Bi₂Se₂IBr [Pm, no. 6], uniaxial ε_[001] = +2.4%, ε⊥ = 0; MACE-MPA-0+D3(BJ) (machine-learned potential) (remark: without LO-TO splitting); highest phonon wavenumber at q = 0 (without LO–TO splitting): 173 cm^-1
SnO2 [Pbca], +0.5% biaxial strain in the (001) plane; HSE06 (remark: without LO-TO splitting); highest phonon wavenumber at q = 0 (without LO–TO splitting): 745 cm^-1 [experiment: unstrained SnO2 (rutile, P42/mnm): highest zone-centre phonon = 776 cm⁻¹ (single crystal, B2g, Raman)]
V3Ag [Pm-3n]; r2SCAN (remark: doubtful; without LO-TO splitting); highest phonon wavenumber at q = 0 (without LO–TO splitting): 252 cm^-1
beta-TeO₃; r2SCAN+D3(BJ) (remark: without LO-TO splitting); highest phonon wavenumber at q = 0 (without LO–TO splitting): 853 cm^-1